Computed values

isolated slab with 8 metal-atom layers built from bulk ferroelectric Pca21 ZrO2 in the (101) orientation, c is the polar axis, O adatoms bound as peroxide, 1 per 37 Å² on each surface by r2SCAN+rVV10 (remark: not checked against measurements; includes the effect of the field from its faces' net charge; it may have no barrier to the lower form; only metastable) -> excess normal force per unit width per face along the 5.06 Å cell edge (positive in tension) -1.15 N/m, excess in-plane normal force per unit width per face perpendicular to the 5.06 Å cell edge (positive in tension) 4.09 N/m, unsigned excess shear stress τ per film face along the cell's 5.06 Å side 0.02 N/m